Computed values

Calculations on CaAu₅Ga₂ (No. 71) with r²SCAN yield a reflectance (450 nm) of 64 %, a reflectance (550 nm) of 72 %, a reflectance (633 nm) of 72 % and a reflectance (650 nm) of 72 %.